DFT results

With DFT (PBEsol), we obtain for WMo3Se2Te6 in Pm a density of states within about 0.4 eV of the Fermi level of 0.346 states/eV per atom.